Simulation summary

r²SCAN predicts that Y4NiSn8 [Pmm2] has a hyperbolic bandwidth of 0.00 eV and an avg. Im ε_inter for λ from 800 to 2500 nm of 37.